DFT results

Task: estimate the r²SCAN result for tetragonal V<sub>3</sub>Cr<sub>2</sub>Ga [No. 123].
Answer: ε<sub>2</sub>^inter(0.5 eV) 45, ε<sub>2</sub>^inter(0.75 eV) 29, ε<sub>2</sub>^inter(1 eV) 26, ε<sub>2</sub>^inter(1.25 eV) 26, ε<sub>2</sub>^inter(1.5 eV) 34 and ε<sub>2</sub>^inter(2 eV) 24